First-principles data

PW91 run on CuNaO [I4/mmm], Ni_Cu, 1 in 12 finished: largest spin moment on one atom = 0.761 μB
rev-vdW-DF2 run on Na2ReI6 [R-3], sheet, 1 layer finished: largest spin moment on one atom = 2.314 μB
r2SCAN run on EuO [Fm3̄m] finished: largest spin moment on one atom = 6.606 μB; vs observed: ordered moment 6.9 μB (rock salt, for Eu)
PBE+D3(BJ) run on AgAlCl₆Cs₂ [Fm3̄m], V_Cs×, 40-atom cell finished: largest spin moment on one atom = 0.109 μB